Simulation summary

NiTi₃ (space group P6₃/mmc, No. 194)
functional: MACE-MPA-0 (machine-learned potential)
remark: doubtful: the cell and its end members may not have kept one structure
ΔE_mix vs. P63/mmc Ti and P63/mmc Ni: -85.80 meV/atom